Calculations on Ru substituting for Ni at the Σ3 (111)[1-10] symmetric tilt grain boundary in CsCl-type NiAl (1.76 solute atoms per nm²) with r2SCAN yield a shortest Ru-Al distance of 2.52 Å, a shortest Ru-Ni distance of 2.78 Å, a Bader charge of the Ru solute of -2.92 e and an expansion normal to the boundary, relative to the clean one of 0.02 Å.